Computed values

| compound | system | functional | remark | segregation energy, E(Ti at this site) − E(Ti at film center) [eV per Ti] |
|---|---|---|---|---|
| free-standing (-111) slab of monoclinic (P21/c) Hf0.5Zr0.5O2 with 6 cation layers | Hf and Zr in alternate planes, bare, doped with 1 Ti for Hf per 44 Å² cell, dopants in the outermost cation layer | PBEsol on r²SCAN+rVV10 geometries | the same calculation in r2SCAN+rVV10 missed its lab check | -0.245 |
| free-standing (-111) slab of monoclinic (P21/c) ZrO2 with 6 cation layers | bare, doped with 1 Ti for Zr per 44 Å² cell, dopants in the second cation layer | one-shot HSE06 on r²SCAN+rVV10 orbitals and geometries | the same calculation in r2SCAN+rVV10 missed its lab check | 0.007 |
| slab model of the orthorhombic Pca21 HfO2 (100) surface (free-standing, 6 cation layers) | polar axis c, 1×2 cell, bare, doped with 1 Ti for Hf per 51 Å² cell, dopants in the outermost cation layer | r²SCAN+rVV10 | this method missed its lab check; the doped film is only metastable with the dopants in the middle | -0.798 |